Computed values

gas-phase dissociative electron attachment e⁻ + NbF4(NHtBu) → NbF4 + NHtBu⁻ by B2GP-PLYP-D3(BJ)//ωB97X-D3(BJ) (remark: not checked against measurements) -> thermochemical threshold energy at 0 K 2.75 eV
LiF [Fm-3m], cleavage along the (210) plane, cleaved between atomic layers 0.89 Å apart, each surface terminated by both Li and F by r2SCAN+rVV10 on r2SCAN geometries (remark: not checked against measurements) -> relaxed work of separation (both faces together, in the 1×1 cell) 1.68 J/m², rigid work of separation (both faces together, unrelaxed) 1.937 J/m², peak traction (in rigid separation, estimated at r2SCAN's peak opening) 13.4 GPa
aqueous conversion of [Co(C6H12NO4)(H2O)2]⁺ (distorted octahedral, quartet, ligand bound by 2 alcohol OH, 1 amine N and 1 carboxyl O, protonated at coordinated alcohol O ×2) to [Co(C6H12NO4)(H2O)3]⁺ (octahedral, quartet, ligand bound by 1 alcohol OH, 1 amine N and 1 carboxyl O, protonated at alcohol O and coordinated alcohol O), balanced by liquid water; ligand, in any protonation state: bicinate by r2SCAN-D4/SMD//B3LYP-D4 with no outer waters (remark: not checked against measurements) -> standard Gibbs energy change at 25 °C 18.6 kJ/mol
monoclinic HfO<sub>2</sub> [P2<sub>1</sub>/c], complex formed by a titanium dopant on a hafnium site and a nitrogen interstitial, total spin moment of 0 μB in the +3 charge state and 1 μB in the +2 charge state, with a metastable structure in the +3 charge state by r2SCAN (remark: this method missed its lab check) -> transition level above valence band (+3/+2) 0.54 eV, transition level below conduction band (+3/+2) 4.05 eV
the aqueous cleavage of the Si-Sn bond of SiH2(OH)-SnH3 (a cluster model of SiGeSn) by HF2⁻, 3 further explicit waters, etchant at 1 mol/L, an alternative to the lowest path found, direct path with no adduct by LC-ωPBE-D3(BJ)/SMD//B3LYP-D4 (remark: this method missed its lab check) -> Gibbs energy barrier at 25 °C (largest rise from the reactants or any minimum reached first) 61.3 kJ/mol
diamond cubic Si [Fd-3m], Sn on Si's site next to interstitial Cr, charge +1, spin 5/2, about C2v symmetry, nucleus: Si with 3 Si at 2.32 to 2.39 Å, 1 Cr at 2.51 Å and 1 Sn at 2.61 Å, 2.51 Å from the atom with the most spin, mean of 2 alike by r2SCAN on HSE06 geometries -> net spin on the atom (in its Voronoi cell) 0.108 electrons
In monomer on bare ZrN(100) by r2SCAN+rVV10 (remark: the program warned about an electronic state) -> distance to the nearest N atom (at its lowest site) 2.32 Å, height above the clean surface's outermost atom (at its lowest site) 2.16 Å, Bader charge (at its lowest site) -0.43 e, magnitude of its Hirshfeld spin moment (at its lowest site) 0.00 μB
Ta substituting for Ti at the coherent interface of C54 TiSi2(001) with O-terminated α-quartz SiO2(0001), substituting for Ti 1.2 Å from the interface plane, one solute atom per 0.59 nm², matched at 1:1 surface cells, rotated by 0.1°, SiO2 strained by -2.9% and -3.4%, with a the shortest axis and c the longest by r2SCAN (remark: not checked against measurements; an idealized interface, with no sites tried inside the SiO2) -> segregation energy from a substitutional site in bulk TiSi2 (negative if bound) 0.51 eV
the first transition state in the aqueous oxidation of the Cd-S bond of Cd(OH)(H2O)2-SH (a cluster model of CdS) by H2O2, 3 further explicit waters, etchant at 1 mol/L, multistep oxidation; at this point: Cd-O forms and Cd-O breaks by B3LYP-D4/C-PCM -> Cd-S distance (bond to the leaving group) 2.503 Å, magnitude of the imaginary frequency 90 cm-1, Cd-O distance (forming bond) 2.784 Å, angle between the forming bond and the bond to the leaving group 172 degrees
GaN, complex formed by a manganese dopant on a gallium site and a hydrogen interstitial, charge +1, spin 2, about Cs symmetry, nucleus: Ga with 4 N at 1.92 to 1.99 Å, 2.78 Å from the atom with the most spin by HSE06 -> quadrupole coupling eQVzz/h of ⁶⁹Ga 18.8 MHz, field-gradient asymmetry η 0.83, net spin on the atom (in its Voronoi cell) 0.004 electrons, net s spin on the atom (in its PAW sphere) 0.002 electrons, net p spin on the atom (in its PAW sphere) 0.001 electrons, net d spin on the atom (in its PAW sphere) 0.002 electrons
Ge(100)-2×1 saturated with one SH and one H per dimer (SH groups aligned on one side of the row), band of the Ge-H stretch of GeH bonded to three Ge (4 modes per cell) at the reacting site before the step S-H* + HfCl4 → S-HfCl3* + HCl, computational cell 1.3 nm² in area by r2SCAN+rVV10 -> harmonic wavenumber of the band's lowest mode 2055 cm-1, harmonic wavenumber of the band's highest mode 2080 cm-1
gaseous CrO2(NMe2)2, name: bis(dimethylamido)dioxochromium by ωB97M-V//ωB97X-D3(BJ) (remark: not checked against measurements; the double hybrid and the other functionals disagree; spin-contaminated) -> vertical ionization energy 7.85 eV, adiabatic ionization energy 7.48 eV
α-Al2O3 [R-3c], Co on Al's site, net spin 3 μB at charge -1 and 2 μB at charge -2 by HSE06 (remark: such values missed their lab check) -> relaxation energy (charge -1, from the geometry of charge -2) 1.14 eV, Huang Rhys factor (charge -1, from the geometry of charge -2) 14, effective phonon energy (charge -1, along the -1/-2 configuration coordinate) 72 meV, relaxation energy (charge -2, from the geometry of charge -1) 1.09 eV, Huang Rhys factor (charge -2, from the geometry of charge -1) 14, effective phonon energy (charge -2, along the -1/-2 configuration coordinate) 69 meV
monoclinic ZrO2 [P21/c], C on O's site next to La on Zr's site, charge -1, at a 4-fold site of O, C1 symmetry, atom: the defect's C, with 1 O, 3 Zr and 1 La as neighbours by r2SCAN -> single-atom (Einstein) wavenumber (stiffest axis, with all other atoms held) 817 cm-1, single-atom (Einstein) wavenumber (middle axis, with all other atoms held) 629 cm-1, single-atom (Einstein) wavenumber (softest axis, with all other atoms held) 507 cm-1
clean Rh(111), Br atom (bonded to Ti, and to 2 Rh of the surface; one of 2 alike) of intact adsorbed TiBr4, coverage 1.01 × 10¹⁴ cm⁻² by r2SCAN on r2SCAN+rVV10 geometries (remark: partly dissociated, with a bond stretched by over 18%) -> Bader charge of Br (ground state) -0.43 e, Bader charge of Br (with the core hole, counting its charge) 0.00 e, adsorbate's gain of Bader electrons with the core hole (which overstates the charge transfer) 0.69, range of the initial-state Br 3d5/2 shifts over the like atoms (highest less lowest) 0.10 eV
MoSi<sub>2</sub> [I4/mmm], H bound to the Mo vacancy by PBEsol on rescaled r2SCAN geometries (remark: not checked against measurements) -> log10 of the vacancies per host atom needed to trap half of the H (100 °C) -8.0, log10 of the vacancies per host atom needed to trap half of the H (400 °C) -4.7, log10 of the vacancies per host atom needed to trap half of the H (800 °C) -3.2
O abstraction from HCOOH* to give CHOH* and O* on Ru(10-15) bearing 1.8 PhEt per nm², 1.69 nm² cell, PhEt: ethylbenzene by harmonic transition-state theory on r2SCAN+rVV10//rev-vdW-DF2 (remark: the same calculation in rev-vdW-DF2 missed its lab check on clean surfaces' barriers; any barrier to entering the layer is left out) -> log10 of the reaction probability per collision from the gas (300 °C, if the layer doesn't block it) 0.0
hydroxylated (0001) slab of wurtzite ZnO (bridging OH: 5.6 nm⁻²), O atom (in C10H14InO4; bonded to C and In; one of 4 alike) of the adsorbed product of the step O-H* + In(acac)3 → O-In(acac)2* + Hacac, coverage 0.92 × 10¹⁴ cm⁻² by r2SCAN+rVV10 (remark: the slab has an unscreened polarization field; the product may have lower forms) -> bond length O-C 1.27 Å, bond length O-In 2.16 Å, height above the adsorbate-free surface's top heavy atom 3.4 Å
monoclinic Ga<sub>2</sub>O<sub>3</sub>, complex formed by a sulfur dopant on an oxygen site and a missing oxygen atom, at O sites with 3 Ga neighbors (average 1.91 Å) and 3 Ga neighbors (average 1.91 Å), spin moment 1 μB in the +1 charge state and 0 μB in the 0 charge state, with the 0 charge state in a metastable structure by r2SCAN (remark: one charge is never the lowest (negative U); such energies were too low in their lab check) -> vertical photoionization energy (electron release from charge 0) 2.39 eV
Pca2₁ ZrO<sub>2</sub> with an uncompensated oxygen-vacancy concentration of 1.56% of the O sublattice, (001) film at +2% biaxial strain (Zr<sub>32</sub>O<sub>63</sub> cell), uniform switching through the Pbcm phase, oxygen moving across the cation layers by r2SCAN+rVV10 -> volume per cation site (at the transition state) 33.41 Å³, calculated band gap (at the transition state) 1.73 eV
β-Si3N4(0001) with 6.0 NH2 and 6.0 NH per nm², band of the symmetric C-H stretch of CH2 bonded to two C (mixed with the C-H stretch of CH2 bonded to two C; one mode per cell) at the reacting site after the step Ru(chd)(CO)3 → Ru(chd)(CO)2* + CO (chd = 1,3-cyclohexadiene), 1.5 nm² cell by rev-vdW-DF2 (remark: the product may have lower forms) -> mean length of the stretching bonds 1.109 Å
Si<sub>2</sub>N<sub>2</sub>O, recoil event initiated on the silicon sublattice, sinoite, lattice a > b > c, PKA coordinated by 3 N + 1 O, 200 atoms, T = 0 K, launched ≈3° off [001], 12° off the direction to a bonded neighbour, its line missing the Si atom 4.8 Å ahead by 0.2 Å by r2SCAN molecular dynamics (remark: not checked against measurements) -> energy stored in the relaxed damage (after a recoil of 22.6 eV) 8.76 eV, energy stored in the relaxed damage (after a recoil of 24.8 eV) 8.60 eV
Si dangling bond with two Si back bonds and one O back bond near the Si(001)/HfSiO<sub>4</sub> interface after H addition, bottom interface Si(001)/HfSiO<sub>4</sub>, no. 2, 0.6 Å on the Si side by HSE06 (remark: one site in one model) -> net spin moment (charge state 0) 0.00 μB
gallium zinc oxide (amorphous, 1 Ga per 1 Zn), O atom (bonded to 3 Ga; 3.50 Å from the defect) at an O vacancy holding one H (charge -1; as H on metal; the missing O was bonded to 1 Ga and 2 Zn; nearest metals Zn at 1.5 Å, Zn at 2.1 Å, Ga at 2.7 Å, Ga at 2.9 Å and Ga at 3.4 Å) by LAK on r2SCAN geometries (remark: such values missed their lab check; a learned potential made the glass; metals trap two of the electrons) -> quadrupole coupling C_Q of ¹⁷O 4.78 MHz